Calculated properties

[r2SCAN on HSE06 geometries] 4H-CSi, C_i-C_i complex, 4H polytype, charge +1, spin 1/2, about Cs symmetry, nucleus: C with 2 C at 1.32 to 1.43 Å and 2 Si at 1.81 to 2.06 Å, part of the defect, 1.32 Å from the atom with the most spin (remark: in a test radical the isotropic part was over 25% off the all-electron value): isotropic ¹³C hyperfine coupling a = -13.8 MHz, axial ¹³C hyperfine coupling b (A∥ = a + 2b) = 17.6 MHz